## Si₃H₈* → SiH₃SiH₂SiH₂* + H* on F-precovered, Si-terminated Mo₃Si(110) (14.8 F/nm²), 1.35 nm² cell
RPBE//rev-vdW-DF2 results
remark: the layer has a lower arrangement that the search missed; the surface itself rearranges; counts from the reactant's rearranged layer; the top may be too high, as its layer is in a higher form than the reactant's; may include a further rebuilding of the surface; it binds differently on the clean surface
energy of the transition state less that on the clean surface, both relative to the gas: 2.36 eV

## β-ZrF₄ (1̄11) surface, reaction Zr(HCOO)3* + F* + HCOOH(g) → Zr(HCOO)4* + HF(g) at a top Zr atom (originally bonded to 6 F), 1.80 nm² cell
ωB97M-V//r²SCAN+rVV10 results
remark: not checked against measurements; a state may be metastable
reaction energy of the ligand's uptake: 0.18 eV

## NiSi2 (Fm-3m), Ga migration by the vacancy mechanism, on Si's site, paired with a vacancy of Si, rich limits set by the pure elements or spontaneous vacancies, ignoring other compounds
PBEsol on r²SCAN geometries results
remark: the same calculation in r2SCAN missed its lab check; an upper bound; diffusion in real samples may be far faster
activation energy of diffusion with equilibrium vacancies (Ni-rich): 1.35 eV
activation energy of diffusion with equilibrium vacancies (Si-rich): 2.02 eV

## the gas-phase protolysis TaH3Cp2 + HI → TaH2Cp2I + H2
PBE0-D3(BJ)//ωB97X-D3(BJ) results
remark: the same calculation in ωB97M-V missed its lab check on activation energies
activation enthalpy at 298 K (from separated reactants, singlet path): 40.7 kJ/mol

## single gas-phase pair of neutral Sc and La atoms, lowest electronic state found, head-on collision, by centre-of-mass energy
scalar-relativistic CCSD(T) results
remark: not checked against measurements; a point of its curve is missing; less sure, as one determinant describes the pair poorly
distance of closest approach (at 30 eV): 1.445 Å

## interstitially incorporated Co in amorphous MgAl₂O₄, charge 0, mean over cells' lowest sites
r²SCAN results
remark: this method missed its lab check; a learned potential made the glass
distance from Co to its nearest atom: 2.01 Å

## α-quartz SiO2(10-10) with 7.6 vicinal silanols per nm², ordered monolayer of the silanetriol C12H28O3Si (O-H* + R-Si(OH)3 → O-Si(OH)2R* + H2O, R = dodecyl), 3.82 molecules per nm², 1 per cell
rev-vdW-DF2 results
remark: not checked against measurements; the silanes aren't cross-linked
reaction energy per molecule (from the uncoated surface and the gas, negative if favourable): -1.55 eV
reaction energy per area (from the uncoated surface and the gas, negative if favourable): -5.9 eV/nm²

## HfO2/SiO2 on Si0.75Ge0.25(001) strained to Si, added N atom (bonded to 3 Si at 1.81 to 1.84 Å; 2.6 Å into the Si0.75Ge0.25 from the Si0.75Ge0.25/SiO2 interface at the channel's upper face) at N on Si's site with added H (charge 0; 3.2 Å into the Si0.75Ge0.25 from the Si0.75Ge0.25/SiO2 interface at the channel's upper face) in a stack
HSE06 ΔSCF results
remark: atoms' shifts narrowly missed their lab check; one small model of the interface; the alloy is an ordered stand-in
core-level N 1s binding energy (from the valence band maximum of Si0.75Ge0.25, calibrated to one measured line): 397.48 eV